Calculated properties

Formula & Symmetry & System & Theory & Result & observed \\
\hline
R-Nb₂O₅ & - & uniaxial strain ε = +1% along [010] & HSE06@PBE & calculated electronic band gap 4.04 eV & unstrained Nb2O5 (amorphous): band gap = 3.4 eV \\
PtNiGe2 & Pmn21 & +0.5% biaxial strain in the (001) plane & r2SCAN & a-axis length 3.637 angstrom; unit-cell edge length b 5.539 angstrom; lattice parameter c 5.975 angstrom; crystal density 11.01 g/cm3; average nearest-neighbour interatomic distance 2.427 angstrom; shortest Ge nearest-neighbour distance 2.413 angstrom & - \\